Calculated properties

| formula | system | theory | remark | weakening of adsorption relative to the clean surface (positive if weaker) [eV] |
|---|---|---|---|---|
| OH/Rh(211) (methylcyclopentadienyl precoverage 1.7 nm⁻²) | in-plane cell area 1.78 nm² | optB88-vdW//rev-vdW-DF2 | the same calculation in rev-vdW-DF2 missed its lab check on clean surfaces; the layer has a lower arrangement that the search missed; the clean surface's cell may differ in width | -0.05 |
| Ru(dmbd)(CO)3 adsorbed on Ru(10-15) precovered with 5.9 NH per nm² | 1.69 nm² cell, dmbd: 2,3-dimethylbutadiene | rev-vdW-DF2 | this method missed its lab check on clean surfaces; the layer rearranges into a higher form than its reference, and a lower one may exist; an adsorbed state may be short-lived; it may split as it lands; the search may have missed a lower arrangement of the layer | 1.81 |
| CH₃CH₂O/Ir(111) (methylcyclopentadienyl precoverage 1.9 nm⁻²) | in-plane cell area 1.61 nm² | optB88-vdW//rev-vdW-DF2 | the same calculation in rev-vdW-DF2 missed its lab check on clean surfaces; the clean surface's cell may differ in width | 0.02 |
| CH3CH2O adsorbed on Mo(110) precovered with 2.3 (EtCp) per nm² | 1.75 nm² cell | r2SCAN+rVV10//rev-vdW-DF2 | the same calculation in rev-vdW-DF2 missed its lab check on clean surfaces; the clean surface's cell may differ in width | 0.37 |